Q: What does r2SCAN give for ErS2 in Pnma?
A: The E_form is -1.78 eV atom⁻¹.

Q: What does PBE give for Ga4Si7Se4 in C2?
A: The E_form is -0.25 eV atom⁻¹.

Q: What does r²SCAN+rVV10 give for orthorhombic BaSi2O2N2 in Cmc2_1, #36?
A: The E_form is -2.35 eV atom⁻¹.

Q: What does r²SCAN+rVV10 give for tetragonal Na3ScCl6 in P4_2/mmc, #131?
A: The E_form is -2.25 eV atom⁻¹.

Task: estimate the r2SCAN result for trigonal U5ON3 in P3m1, #156.
Answer: E_form -1.56 eV atom⁻¹

Task: estimate the r²SCAN+U result for triclinic Cr3O5 in P-1, #2.
Answer: E_form -2.22 eV atom⁻¹

Task: estimate the r²SCAN+rVV10 result for tetragonal YAgTe2 in P-42_1m, #113.
Answer: E_form -1.08 eV atom⁻¹

Q: What does r²SCANh give for orthorhombic KTaTeO6 in Imma, #74?
A: The E_form is -2.12 eV atom⁻¹.

Q: What does r2SCAN give for Mn2Ru(CN)6 in P-31m?
A: The E_form is -0.02 eV atom⁻¹.

Task: estimate the r²SCAN+D4 result for (Se4S4)(Cl2)4 in I4.
Answer: E_form -0.06 eV atom⁻¹

Q: What does PBE give for orthorhombic Ti3Sn (spin-restricted)?
A: The E_form is -0.30 eV atom⁻¹.

Task: estimate the r2SCAN result for orthorhombic Ba2OS in Pnma, #62.
Answer: E_form -2.56 eV atom⁻¹

Task: estimate the PBE result for CsFeF3 in Imm2.
Answer: E_form -2.29 eV atom⁻¹

Q: What does r2SCAN give for rhombohedral BaTa2V2O11 in R-3m, #166?
A: The E_form is -2.99 eV atom⁻¹.

Q: What does r2SCAN give for cubic BaLaNiRuO6 in F-43m, #216?
A: The E_form is -2.26 eV atom⁻¹.

Q: What does r²SCAN+rVV10 give for hexagonal BaNiC2 in P-6m2, #187?
A: The E_form is 0.03 eV atom⁻¹.

Task: estimate the r²SCAN+rVV10 result for ThMn2AsN in Cmcm.
Answer: E_form -1.09 eV atom⁻¹

Task: estimate the r²SCAN+rVV10 result for orthorhombic Bi2Se3 in Pnma.
Answer: E_form -0.43 eV atom⁻¹
In the lab, Bi2Se3 (R-3m) shows a formation enthalpy of -140.2 kJ/mol, or -0.2906 eV/atom (298 K).

Task: estimate the r2SCAN result for U4FeSi3 in I4/mcm.
Answer: E_form -0.15 eV atom⁻¹

Q: What does r²SCAN+D4 give for monoclinic C2N2SBr2 in P2_1/m, #11?
A: The E_form is 0.26 eV atom⁻¹.

Task: estimate the r²SCAN+U result for Ca2CoO4 in Cmce.
Answer: E_form -2.31 eV atom⁻¹

Task: estimate the PBE result for 1:2 ordered perovskite Ba3MgTa2O9.
Answer: E_form -3.01 eV atom⁻¹

Task: estimate the r2SCAN result for monoclinic VF3 in C2/c, #15.
Answer: E_form -3.24 eV atom⁻¹
In experiments on VF3 (R-3c), the formation enthalpy is -1297 kJ/mol (298.15 K).

Task: estimate the r2SCAN result for orthorhombic Cs2AgV2O7 in Imm2, #44.
Answer: E_form -2.09 eV atom⁻¹